Simulation summary

Task: estimate the r2SCAN meta-GGA result for rock-salt TiC (Fm-3m) (remark: without LO-TO splitting).
Answer: highest Γ-point phonon frequency 513 1/cm